Within a collision-limit estimate on CCSD(T)//PBE0-D3(BJ) with Lindemann falloff, the gas-phase reaction Mo(CH2CHCH2)4 → Mo(CH2CHCH2)3 + CH2CHCH2 (remark: not checked against measurements; the program warned about an electronic state) is found to have a log10 of an upper bound on the rate constant in s⁻¹ (300 °C, in 100 Pa of N2) of 1.3.